First-principles data

crystal & case & theory & remark & ¹⁷O quadrupole coupling C_Q (eQV_zz/h) [MHz] & asymmetry ηQ of the quadrupole coupling tensor \\
\hline
a-InGaZnO4 at a low density of 4.75 g/cm³ & O atom (bonded to 2 In and 1 Ga; 3.63 Å from the defect) at an O vacancy (charge 0; the missing O was bonded to 3 In; nearest metals In at 1.9 Å, In at 2.0 Å, In at 3.0 Å, Zn at 3.3 Å and In at 3.6 Å) & r²SCAN & such values missed their lab check; a learned potential made the glass; the sign means little, as η is near 1 & 3.73 & 0.95 \\